DFT results

Task: estimate the r2SCAN+U+rVV10 result for Ni2CdCl6 (P-31m).
Answer: net magnetic moment 0.00 μB per atom

Q: What does r2SCAN+U give for NaNpO4H2 (P212121)?
A: The mean Bader charge (Na) is 0.89 e, the mean Bader charge (Np) is 2.73 e, the mean Bader charge (O) is -1.20 e and the mean Bader charge (H) is 0.59 e.

Task: estimate the r2SCAN result for Zn2Ni9La (P4/mbm).
Answer: plasma frequency 3.28 eV, rms Fermi velocity 2.48 ×10⁵ m/s, resistivity times mean free path 16.1 ×10⁻¹⁶ Ω m², lowest plasma frequency 2.99 eV, highest plasma frequency 3.80 eV and resistivity times mean free path along best axis 12.4 ×10⁻¹⁶ Ω m²

Q: What does r2SCAN give for Sc2MgSe3 (Immm)?
A: The plasma frequency is 3.85 eV, the rms Fermi velocity is 4.79 ×10⁵ m/s, the resistivity times mean free path is 16.8 ×10⁻¹⁶ Ω m², the lowest plasma frequency is 2.32 eV, the highest plasma frequency is 4.75 eV and the resistivity times mean free path along best axis is 12.1 ×10⁻¹⁶ Ω m².

Q: What does r2SCAN give for Nb3TaC4 (Cmmm)?
A: The interband ε2 (3 eV) is 8.0 and the interband ε2 (5 eV) is 13.

Task: estimate the r2SCAN result for Bi2Zr3HfAs2 (P3m1).
Answer: volume 22.9 Å³ per atom

Task: estimate the r2SCAN+rVV10 result for La3SbS5Cl2 (Cc).
Answer: electrons per atom (filled shells, La 5d) 1.7, electrons per atom (filled shells, La 4f) 0.2, band centre from the valence band top (filled shells, La 4f) -1.42 eV, electrons per atom (filled shells, Sb 5s) 1.7, band centre from the valence band top (filled shells, Sb 5s) -8.26 eV and electrons per atom (filled shells, Sb 5p) 2.5

Task: estimate the r2SCAN result for Sc8As3PSe3 (R-3m).
Answer: states at the Fermi level per eV per atom of its element (Sc 3d) 0.79, states at the Fermi level per eV per atom of its element (As 4s) 0.003, states at the Fermi level per eV per atom of its element (As 4p) 0.072, states at the Fermi level per eV per atom of its element (P 3p) 0.028 and states at the Fermi level per eV per atom of its element (Se 4p) 0.068

Task: estimate the r2SCAN+rVV10 result for CuK3S2 (R-3c).
Answer: field gradient Vzz (K) 1.42 ×10²¹ V/m², field gradient's asymmetry (K) 0.89, quadrupole coupling size (K) 2.07 MHz, highest NQR line (K) 1.17 MHz, field gradient Vzz (Cu) -11.3 ×10²¹ V/m² and field gradient's asymmetry (Cu) 0.00

Q: What does r2SCAN give for SnRu5Zr2Si2 (P4/mbm)?
A: The interband ε2 (3 eV) is 21 and the interband ε2 (5 eV) is 11.

Q: What does r2SCAN give for Fe9Ge (C2/m)?
A: The shear modulus is 81.8 GPa, the Young's modulus is 212 GPa, the Poisson ratio is 0.30, the density is 8.09 g/cm³, the hydrostatic bulk modulus is 174 GPa and the universal anisotropy index is 1.4.
Measurements on Fe0.9Ge0.1 (α solid solution, Im-3m) find a density of 7.97 g/cm³ (heat treated at 1000 C).

Q: What does r2SCAN+rVV10 give for anti-Ruddlesden-Popper Ca4Sb2O?
A: The electron density of states mass is 0.32 m_e, the effective density of conduction states at 300 K is 4.6e+18 per cm³, the distance to the next conduction band is 0.52 eV, the hole mass is 0.45 m_e, the hole density of states mass is 0.86 m_e and the effective density of valence states at 300 K is 2e+19 per cm³.

Q: What does r2SCAN+rVV10 shifted to the HSE06 gap give for ZrLi2Br6 (P-31m)?
A: The onset of direct absorption at 1 per μm is 3.88 eV, the computed onset above band gap is 0.08 eV, the onset of direct absorption at 10 per μm is 4.06 eV, the direct absorption at 589 nm is 0.00 per μm and the efficiency of an ideal solar cell 0.5 μm thick by direct absorption is 0.1 %.

Task: estimate the r2SCAN result for Ag3NSeO3 (R3c).
Answer: bulk modulus 54 GPa

Q: What does r2SCAN+U+rVV10 give for Co2CuCl6 (C2/c)?
A: The mean spins with what they induce (Cu) is 1 μB and the mean spins with what they induce (Co) is 3 μB.

Q: What does r2SCAN give for Al9Ni2Ba (P6/mmm)?
A: The states at the Fermi level per eV per atom of its element (Ba 5d) is 0.63, the states at the Fermi level per eV per atom of its element (Ni 3d) is 0.32 and the states at the Fermi level per eV per atom of its element (Al 3p) is 0.17.

Q: What does r2SCAN give for PuPaCa2N4 (P2/m)?
A: The sizes of spin moments (with spin-orbit coupling, Pu) is 4.01 μB and the net spin moment (with spin-orbit coupling) is 4.81 μB per formula unit.

Q: What does r2SCAN give for YbCaNBr (R3m)?
A: The volume is 19.9 Å³ per atom.

Task: estimate the r2SCAN+rVV10 result for C7H7CeN2O8 (P-1).
Answer: electrons per atom (filled shells, O 2p) 4.7, band centre from the valence band top (filled shells, O 2p) -5.85 eV, electrons per atom (filled shells, N 2p) 3.2, band centre from the valence band top (filled shells, N 2p) -6.22 eV, electrons per atom (filled shells, H 1s) 0.5 and band centre from the valence band top (filled shells, H 1s) -8.68 eV

Task: estimate the r2SCAN result for Au4Ag2Sr (I4/mmm).
Answer: shear modulus 24.7 GPa, Young's modulus 68.0 GPa, Poisson ratio 0.38, density 12.7 g/cm³, hydrostatic bulk modulus 93.8 GPa and universal anisotropy index 0.72

Q: What does r2SCAN give for Ti5Si2Bi (I4/mcm)?
A: The states at Fermi level with spin-orbit coupling is 0.84 per eV per atom.

Q: What does r2SCAN give for HfZrB4 (Pmmm)?
A: The unscreened plasma energy of free electrons is 4.65 eV, the least unscreened plasma energy over polarisations is 4.52 eV, the lowest plasmon is 21.46 eV, the sunlight absorbed by an opaque piece is 45 %, the daylight through a 10 nm film is 22 % and the width of hyperbolic range is 0.00 eV.

Task: estimate the r2SCAN+U+rVV10 result for FrMoBr6 (C2/c).
Answer: Curie temperature 16 K, mean field temperature 22 K, Curie Weiss temperature 22 K, magnon bandwidth 21 meV, spin wave stiffness 82 meV Å² and exchange stiffness 0.13 pJ/m

Q: What does r2SCAN give for AlZnPdRu (F-43m)?
A: The electrons per atom (filled shells, Ru 4d) is 7.8, the band centre from the Fermi level (filled shells, Ru 4d) is -1.88 eV, the electrons per atom (filled shells, Pd 4d) is 9.4, the band centre from the Fermi level (filled shells, Pd 4d) is -3.74 eV, the electrons per atom (filled shells, Zn 3d) is 10 and the band centre from the Fermi level (filled shells, Zn 3d) is -7.18 eV.

Q: What does r2SCAN+rVV10 give for PdRh3Te8 (C2/m)?
A: The nearest neighbours (Rh–Te) is 2.64 Å and the nearest neighbours (Pd–Te) is 2.69 Å.

Q: What does r2SCAN+rVV10 give for Cd2SeS (P3m1)?
A: The gap slope with pressure is 36.7 meV/GPa, the computed gap slope with log volume is -2.12 eV, the computed least direct gap slope with log volume is -2.12 eV and the hydrostatic bulk modulus is 57.9 GPa.

Task: estimate the r2SCAN result for Pt15HfMg4 (P4/mmm).
Answer: interband ε2 (3 eV) 16 and interband ε2 (5 eV) 6.7

Task: estimate the r2SCAN result for BiZn2Zr5 (I4/mcm).
Answer: net magnetic moment 0.55 μB per atom

Q: What does HSE06 give for Cu2RbSbBr6 (R-3)?
A: The computed least direct gap is 3.19 eV, the computed band gap with spin-orbit coupling is 2.87 eV and the computed least direct gap with spin-orbit coupling is 3.01 eV.

Task: estimate the r2SCAN result for Mg3Y2Ba (P4/mmm).
Answer: absorption of a small sphere in water (400 to 700 nm) 25 μm²/μm³ and absorption of a small sphere in water (700 to 1350 nm) 7.3 μm²/μm³

Q: What does r2SCAN+rVV10 give for Cu2Mg2Ba3Sb4 (P-3m1)?
A: The formation energy is -0.89 eV per atom.

Task: estimate the r2SCAN result for Cu2Pd3Mn2 (C2/m).
Answer: formation energy -0.32 eV per atom